First-principles data

a mean-field microkinetic model on RPBE//rev-vdW-DF2 (worse than guessing on published processes) run on Rh thermal ALD on Rh(111) with Rh(CH2CHCH2)(CO)2 as the precursor and O2 as the co-reactant, doses: 10 Pa for 2 s then 100 Pa for 10 s, with 5 s purges (remark: this model missed its lab check; the model has no sink for the precursor's carbon, so any that stays limits growth; unlimited, CVD-like growth from an endless supply of gas, with solid C favoured; the outcome rests on a by-product's vapour pressure, which is very unsure) finished: net Rh growth per cycle (400 °C) = 370 atoms/nm²